Computed values

Crystal	Functional	Remark	Thermochemical threshold at 0 K [eV]
gas-phase dissociative ionization e⁻ + Zr(MeCp)(OMe) → Zr(MeCp) + OCH3⁺ (rearranged) + 2 e⁻	PBE0-D3(BJ)//ωB97X-D3(BJ)	not checked against measurements; a ground state's spin is unsure	12.31